Calculated properties

Task: estimate the optB88-vdW result for a two-dimensional crystal of Mg2H2O3 [P-3m1] (thickness of 2 layers).
Answer: ionization potential (IP) 4.1 eV

Q: What does GGA-PBEsol give for MnZnTe2(11-20) surface [R3m] (4.3 Å thick layer) (remark: not the ground state)?
A: The conduction band minimum below the vacuum level is 4.3 eV.

Q: What does PET-OMAD-S+D3(BJ) (machine-learned potential) give for InGaS2 [R3m] (remark: without LO-TO splitting)?
A: The highest-frequency Γ mode without LO–TO splitting is 331 1/cm.

Task: estimate the GGA-PBE result for CsKH2F4 [I422].
Answer: calculated band gap 6.6 eV

Task: estimate the GGA-PBE result for Hf2TiWSi8 [C222].
Answer: electronic density of states near the Fermi level (within about 0.4 eV) 0.311 states/eV per atom

Task: estimate the HSE06@PBE result for the (111) surface of diamond cubic Si [Fd-3m] (12.6 Å film, hydrogen-capped).
Answer: conduction band minimum below the vacuum level 3.5 eV

Task: estimate the GGA-PBE result for the (100) surface of Cd3Se2S [Imm2] (6.5 Å film).
Answer: conduction band minimum below the vacuum level 4.2 eV

Task: estimate the PBE+D2 result for ZrGa3 [I4/mmm].
Answer: electronic density of states near the Fermi level (within about 0.2 eV) 0.291 states/eV per atom and mean magnitude of the group velocity on the Fermi surface 7.189 10⁵ m/s